| Crystal | Symmetry | System | Theory | Remark | Result |
|---|---|---|---|---|---|
| nickel iron zinc nitride NiFe2ZnN | P4/mmm | - | r2SCAN | - | net magnetic moment μ 1.01 μ_B/atom |
| zirconium triselenide | P21/m | - | r2SCAN-L | doubtful: it includes the strain energy of another functional's geometry | ΔH_f -1.17 eV/atom |
| ordered GaTe0.75Se0.25 | Pm | sheared by +3% between the [100] and [010] axes | RS-DDH | - | calculated E_g 1.06 eV |
| BiSb3S4Te2 | Cm | ε_[010] = +2%, uniaxial | MACE-MPA-0+D3(BJ) (machine-learned potential) | without LO-TO splitting | highest-frequency Γ mode without LO–TO splitting 252 cm⁻¹ |